SnAg2, (100) film, slab thickness of about 7 Å | r²SCAN | D(E) averaged from about 0.2 eV below to about 0.2 eV above E_F 0.373 states/eV per atom
Re2SeTe3 (P-1) | r2SCAN+rVV10 (remark: doubtful: it includes the strain energy of another functional's geometry) | E_form -0.2 eV atom⁻¹
CsCl-type RuSi, lead at the ruthenium position (PbRu), doped with 25% lead | optB88-vdW | D(E) averaged from about 0.4 eV below to about 0.4 eV above E_F 0.427 states/eV per atom
AlGa7N6P2 (Pm, monoclinic), neutral aluminum-on-gallium antisite (AlGa) (site 5 of 5), 32-atom supercell, referenced to the pure elements | PET-OMat-S (machine-learned potential) | formation energy E_f -1.4 eV
ZrPdAg (I4mm), (110) surface, 7.4 Å film | r2SCAN+SOC | D(E) averaged from about 0.2 eV below to about 0.2 eV above E_F 0.651 states/eV per atom
InAlY3N5 (Imm2, orthorhombic) | SevenNet-0 (machine-learned potential) | largest normal-mode wavenumber at the simulation cell's Brillouin-zone center 593.7 1/cm
ReSTe (P-1), sheet, 3 layers | rVV10 | cleavage energy 0.5 J/m^2
AlNb6HfC4 (P-6m2, hexagonal), neutral hafnium-on-niobium antisite (HfNb) (site 2 of 3), 48-atom supercell, referenced to the pure elements | r2SCAN-L (remark: doubtful: it includes the strain energy of another functional's geometry) | formation energy E_f -0.4 eV